Computed values

GaN, iridium substituting for gallium (Ir(Ga)), total magnetic moment 0 μB for q = +2 and 1 μB for q = +1 | r2SCAN meta-GGA (remark: this method missed its lab check) | transition level above valence band (+2/+1) 0.94 eV | transition level below conduction band (+2/+1) 1.42 eV
BiOCl (monolayer, free-standing), defect: V_O | r2SCAN+rVV10 (remark: such values missed their lab check) | transition level above valence band (+2/0) 1.98 eV | transition level below conduction band (+2/0) 1.22 eV | transition level relative to the vacuum level (+2/0) -5.74 eV | transition level above valence band (0/-2) 3.26 eV | transition level below conduction band (0/-2) -0.06 eV | transition level relative to the vacuum level (0/-2) -4.45 eV
anosovite-type Ta3N5, magnesium substituting for tantalum (Mg(Ta)), 8f Wyckoff site, 6 N neighbours, mean distance 2.09 Å | HSE06 hybrid DFT | transition level above valence band (+1/0) 1.08 eV | transition level below conduction band (+1/0) 1.19 eV
4H-SiC (P63mc), vacancy of C next to interstitial H, in its lowest form at each charge | HSE06 hybrid DFT (remark: not checked against measurements) | transition level above valence band (+3/+1) 0.82 eV | pressure coefficient of the transition level's height above the valence band (+3/+1) -7 meV/GPa | pressure coefficient of the transition level's depth below the conduction band (+3/+1) 9 meV/GPa